Simulation summary

At the B1WC level, cubic Rb2NaRhF6 (space group Fm-3m) shows a softest optical mode frequency at q = 0 (negative if unstable) of 67.79 cm⁻¹.
At the PBEsol level, InAl4Sb5 (space group I-4) (remark: without LO-TO splitting) shows a highest Γ-point phonon frequency of 308 cm⁻¹.
According to HSE06, tetrataenite (NiFe) (under biaxial strain of +1.5% in the (110) plane, other dimensions fixed) (remark: doubtful: it relaxed to a cell whose proportions differ from the given one's by over 8%) has a softest optical mode frequency at q = 0 (negative if unstable) of 202.4 cm⁻¹.
According to r2SCAN, PdAu2InSb2 (space group P-4m2) has a ρλ product along [001] of 19.58 10⁻¹⁶ Ω m².